Computed values

According to r2SCAN molecular dynamics, one impact of a neutral 35 eV Ar atom on p(2×2)-reconstructed Si(100) (initially bare, buckled dimers) after an uptake of 13.5 F atoms nm⁻² (incident along the normal, aimed at a point 0.1 Å from the highest Si atom, on a line that passes 1.30 Å from F 0.8 Å above the top and 1.50 Å from F 0.6 Å above the top, slab at 0 K, depths below the host's highest atom, negative above it) (remark: one trajectory, not a mean) has a projectile KE after 1 fs of 35.03 eV, a projectile KE after 6 fs of 34.85 eV, a projectile KE after 11 fs of 33.10 eV, a projectile KE after 16.4 fs of 24.85 eV, a projectile KE after 21.8 fs of 7.19 eV and a projectile KE after 27.8 fs of 1.04 eV.

According to r2SCAN molecular dynamics, one impact of a neutral 25 eV Ar atom on initially bare W(110) after adding 14.2 O per nm² (incident along the normal, aimed at a point 0.1 Å from the highest W atom, on a line that passes 1.59 Å from O 1.2 Å above the top and 1.61 Å from O 1.2 Å above the top, slab at 0 K, depths below the host's highest atom, negative above it) (remark: one trajectory, not a mean) has a projectile KE after 44.3 fs of 7.50 eV, a projectile KE after 54.9 fs of 8.13 eV, a projectile KE after 65.2 fs of 8.36 eV and a projectile KE after 75.4 fs of 8.40 eV.

At the r2SCAN molecular dynamics level, one impact of a neutral 25 eV Kr atom on surface-fluorinated monoclinic HfO2(-111) (F areal density 18.3 nm⁻²) (incident along the normal, aimed at a point 0.1 Å from the highest Hf atom, on a line that passes 0.54 Å from F 1.8 Å above the top and 0.10 Å from Hf at the top, slab at 0 K, depths below the host's highest atom, negative above it) (remark: one trajectory, not a mean) shows a projectile KE after 1.3 fs of 25.01 eV, a projectile KE after 9.8 fs of 24.87 eV, a projectile KE after 18.4 fs of 23.31 eV, a projectile KE after 29.1 fs of 14.73 eV, a projectile KE after 41.1 fs of 9.36 eV and a projectile KE after 56.6 fs of 4.80 eV.